r²SCAN run on C₃Ta₄V₂ (No. 156), neutral oxygen in an interstitial position, 36-atom cell, from the pure elements finished: energy of formation = -2.41 eV
PBEsol run on Cu₄La₃Zn₇ (No. 12), neutral zinc vacancy (next to 3 Cu and 5 Zn), 28-atom cell, from the pure elements (remark: doubtful: it relaxed to a cell whose proportions differ from the given one's by over 8%) finished: energy of formation = 1.42 eV
HSE06 run on GeMnY (No. 62), neutral germanium vacancy, 24-atom cell, from the pure elements (remark: doubtful: it includes the strain energy of another functional's geometry) finished: energy of formation = 3.30 eV
MS-B86bl run on AlCu₇ (No. 225), neutral aluminum-on-copper antisite defect (next to 2 Al and 10 Cu), 32-atom cell, Cu-rich (remark: doubtful: it includes the strain energy of another functional's geometry) finished: energy of formation = 0.53 eV
r2SCAN-L run on IrNbTaTi (No. 216), neutral tantalum vacancy, 32-atom cell, from the pure elements (remark: doubtful: it includes the strain energy of another functional's geometry) finished: energy of formation = 2.79 eV
r²SCAN run on CuGaHf₄ (No. 124), neutral copper vacancy, 24-atom cell, from the pure elements finished: energy of formation = 1.36 eV
PBEsol run on MoTa₃ (No. 139), neutral tantalum-on-molybdenum antisite defect, 32-atom cell, Mo-rich finished: energy of formation = 0.43 eV
optB88-vdW run on Co₄CuTi₃ (No. 166), neutral copper-on-titanium antisite defect (8-fold site), 32-atom cell, from the pure elements (remark: doubtful: it includes the strain energy of another functional's geometry) finished: energy of formation = 0.95 eV
r2SCAN+D4 run on Li2TlGaSe4 (I-4), neutral Ga-on-Tl antisite, 64-atom cell, from the pure elements (remark: doubtful: it includes the strain energy of another functional's geometry) finished: energy of formation = -1.11 eV
LDA run on AlInS₃ (No. 12), neutral aluminum-on-indium antisite defect, 30-atom cell, from the pure elements (remark: doubtful: it includes the strain energy of another functional's geometry) finished: energy of formation = -1.17 eV
r2SCAN+rVV10 run on MoNi₅Pt₆ (No. 65), neutral platinum vacancy (next to 2 Mo, 6 Ni and 4 Pt), 36-atom cell, from the pure elements finished: energy of formation = 1.77 eV
r2SCAN+rVV10 run on MgCrP2O7 (C2), neutral O vacancy (site 4 of 4), 33-atom cell, from the pure elements finished: energy of formation = 4.63 eV
PBEsol run on HfZn₃Zr₁₂ (No. 123), neutral hafnium-on-zirconium antisite defect (site 1 of 5), 32-atom cell, from the pure elements finished: energy of formation = 0.00 eV
HSE06 run on HgZnS2 (Pm), neutral S vacancy (site 4 of 6), 24-atom cell, from the pure elements (remark: doubtful: it includes the strain energy of another functional's geometry) finished: energy of formation = 2.28 eV
HSE06 run on Zr8CO3 (C2/m), neutral Zr vacancy (site 2 of 3), 36-atom cell, from the pure elements (remark: doubtful: it includes the strain energy of another functional's geometry) finished: energy of formation = 2.85 eV
PBEsol run on LaPd₃S₄ (No. 223), neutral lanthanum vacancy, 32-atom cell, from the pure elements finished: energy of formation = 6.36 eV
PBEsol run on Ca6Sn2O (P-3m1), neutral He interstitial, 27-atom cell, from the pure elements finished: energy of formation = 1.56 eV
PET-MAD-S 1.6 (machine-learned potential) run on AlB3N3As (Pm), neutral N vacancy (site 1 of 3), 32-atom cell, from the pure elements finished: energy of formation = 3.45 eV
r2SCAN+D3(BJ) run on AlMg₄Pt₅ (No. 123), neutral magnesium-on-aluminum antisite defect, 40-atom cell, from the pure elements finished: energy of formation = 0.28 eV
SOGGA run on NbTa₂W₅ (No. 25), neutral tungsten-on-niobium antisite defect, 32-atom cell, from the pure elements (remark: doubtful: it includes the strain energy of another functional's geometry) finished: energy of formation = 0.11 eV
MS-PBEl run on GaIrZr₄ (No. 97), neutral gallium vacancy, 24-atom cell, from the pure elements (remark: doubtful: it includes the strain energy of another functional's geometry) finished: energy of formation = 2.77 eV
PBEsol run on Ag₂La₃Pt₇ (No. 12), neutral lanthanum vacancy (16-fold site), 36-atom cell, from the pure elements finished: energy of formation = 2.99 eV
PBEsol run on Al₂Te₆Zn₃ (No. 146), neutral aluminum-on-zinc antisite defect, 33-atom cell, from the pure elements finished: energy of formation = 1.04 eV
PBEsol run on C₂GeNb₄Sb (No. 187), neutral carbon vacancy, 32-atom cell, from the pure elements finished: energy of formation = 2.11 eV